{"compound": "TaN", "space_group": "P-62m", "system": "Pd migration by the interstitial mechanism", "method": "PBEsol on r²SCAN geometries", "remark": "not checked against measurements", "migration barrier (along [001]) [eV]": 2.94, "upper bound on the migration barrier (in all three dimensions) [eV]": 3.38, "energy of the true interstitial above the lowest form, where it takes a host atom's site [eV]": 1.44, "migration barrier as a true interstitial, never resting on a host atom's site [eV]": 1.50}
{"compound": "NiSi (nickel monosilicide)", "space_group": "Pnma, No. 62", "system": "vacancy-assisted Ir migration, substitutional on the Ni site, paired with a Ni vacancy, b < a < c setting", "method": "RPBE on r²SCAN geometries", "remark": "not checked against measurements; activation energies built on it missed their lab check", "migration barrier (along [100]) [eV]": 2.72, "upper bound on the migration barrier (in all three dimensions) [eV]": 2.79, "top of the highest hop in which the guest moves (above the lowest guest-vacancy pair) [eV]": 2.79}
{"compound": "diffusion of the pair of substitutional Sn and a vacancy on Si sites in bulk C11b WSi2", "method": "RPBE", "remark": "not checked against measurements", "migration barrier [eV]": 0.87}
{"compound": "diffusion of the interstitial H along the coincidence interface of Al3Sc(111) with Ru(0001)", "system": "3:13 coincidence cell, rotation angle 16.1°, Ru strained by 2.7% and 2.7%", "method": "RPBE", "remark": "the same calculation in r2SCAN missed its lab check; an idealized interface", "migration barrier (along [10-1]) [eV]": 0.36, "migration barrier (along [-12-1]) [eV]": 0.36, "migration barrier in the easiest direction minus the bulk's [eV]": 0.21, "migration barrier in the easiest direction minus the bulk's, plus the segregation energy [eV]": -0.40}
{"compound": "MoP", "space_group": "P-6m2", "system": "Pd migration by the interstitial mechanism", "method": "PBEsol on r²SCAN geometries", "remark": "not checked against measurements", "migration barrier (along [001]) [eV]": 1.81, "migration barrier (in all three dimensions) [eV]": 1.81, "solution energy at the highest saddle (against bulk Pd) [eV]": 6.85}
{"compound": "Ta (tantalum)", "space_group": "P4₂/mnm, No. 136", "system": "Beᵢ diffusion", "method": "r2SCAN meta-GGA", "remark": "not checked against measurements; activation energies built on it missed their lab check", "migration barrier (in all three dimensions) [eV]": 0.92}
{"compound": "diffusion of the interstitial H along the coincidence interface of C54 TiSi2(001) with bcc Ta(110)", "system": "matched at 6:15 surface cells, rotated by 10.7°, Ta strained by 1.6% and 0.2%, with a the shortest axis and c the longest", "method": "r2SCAN meta-GGA", "remark": "this method missed its lab check; an idealized interface", "migration barrier (along [110]) [eV]": 0.30, "migration barrier (in the plane, perpendicular to [110]) [eV]": 0.30, "migration barrier in the easiest direction minus the bulk's [eV]": -0.09, "migration barrier in the easiest direction minus the bulk's, plus the segregation energy [eV]": -1.03}
{"compound": "MoC", "space_group": "P-6m2", "system": "Rh migration by the vacancy mechanism, on Mo's site, paired with a vacancy of Mo", "method": "PBEsol on r²SCAN geometries", "remark": "not checked against measurements; activation energies built on it missed their lab check", "migration barrier (within the (001) plane) [eV]": 3.52, "upper bound on the migration barrier (in all three dimensions) [eV]": 3.59, "top of the highest hop in which the guest moves (above the lowest guest-vacancy pair) [eV]": 3.52}
{"compound": "Ti2AlC", "space_group": "P63/mmc", "system": "Cr migration by the vacancy mechanism, on Al's site, paired with a vacancy of Al", "method": "PBEsol on r²SCAN geometries", "remark": "not checked against measurements; activation energies built on it missed their lab check", "migration barrier (within the (001) plane) [eV]": 0.83, "top of the highest hop in which the guest moves (above the lowest guest-vacancy pair) [eV]": 0.58}
{"compound": "diffusion of the pair of substitutional S and a vacancy on Al sites along the Σ11 (113)[1-10] symmetric tilt grain boundary in L12 Al3Sc", "method": "r2SCAN meta-GGA", "remark": "not checked against measurements; a lower path may exist", "migration barrier (along [1-10]) [eV]": 1.39, "migration barrier (along [33-2]) [eV]": 1.62, "migration barrier in the easiest direction minus the bulk's [eV]": -0.01, "migration barrier in the easiest direction minus the bulk's, plus the segregation energy [eV]": -0.92}
{"compound": "diffusion of the pair of substitutional B and a vacancy on Si sites along the coincidence interface of tetragonal MoSi2(110) with Ti-terminated TiN(111)", "system": "matched at 4:9 surface cells, rotated by 0.1°, TiN strained by 0.9% and 0.6%", "method": "RPBE", "remark": "the same calculation in r2SCAN missed its lab check; an idealized interface", "migration barrier (along [-111]) [eV]": 2.11, "migration barrier (in the plane, perpendicular to [-111]) [eV]": 2.11, "migration barrier in the easiest direction minus the bulk's [eV]": 1.56, "migration barrier in the easiest direction minus the bulk's, plus the segregation energy [eV]": -0.01}
{"compound": "HfC", "space_group": "Fm-3m", "system": "In migration by the vacancy mechanism, on Hf's site, paired with a vacancy of Hf", "method": "PBEsol on r²SCAN geometries", "remark": "not checked against measurements; a lower resting form isn't counted; a lower path may be missing; activation energies built on it missed their lab check", "migration barrier (in all three dimensions) [eV]": 4.91, "top of the highest hop in which the guest moves (above the lowest guest-vacancy pair) [eV]": 3.10}
{"compound": "Re (rhenium)", "space_group": "P6₃/mmc, No. 194", "system": "vacancy-assisted Fe migration, substituting for Re, as a complex with a vacant Re site", "method": "r2SCAN meta-GGA", "remark": "not checked against measurements", "migration barrier (in all three dimensions) [eV]": 1.61, "top of the highest hop in which the guest moves (above the lowest guest-vacancy pair) [eV]": 1.27, "solute-vacancy binding energy (positive if they attract) [eV]": 0.11}
{"compound": "HfN", "space_group": "Fm-3m", "system": "Be migration by the vacancy mechanism, on Hf's site, paired with a vacancy of Hf", "method": "RPBE on r²SCAN geometries", "remark": "not checked against measurements; activation energies built on it missed their lab check", "migration barrier (in all three dimensions) [eV]": 3.24, "top of the highest hop in which the guest moves (above the lowest guest-vacancy pair) [eV]": 0.77}
{"compound": "ZrSi₂ (zirconium disilicide)", "space_group": "Cmcm, No. 63", "system": "Sbᵢ diffusion, c < a < b setting", "method": "r2SCAN meta-GGA", "remark": "not checked against measurements", "migration barrier (within the (010) plane) [eV]": 2.26, "upper bound on the migration barrier (in all three dimensions) [eV]": 3.62, "solution energy at the highest saddle (against bulk Sb) [eV]": 6.38}
{"compound": "diffusion of the pair of substitutional Mo and a vacancy on Al sites along the Σ5 (310)[001] symmetric tilt grain boundary in CsCl-type IrAl", "method": "RPBE", "remark": "not checked against measurements; not relaxed in its magnetic state", "migration barrier (along [001]) [eV]": 1.91, "migration barrier in the easiest direction minus the bulk's [eV]": -1.46, "migration barrier in the easiest direction minus the bulk's, plus the segregation energy [eV]": -2.80}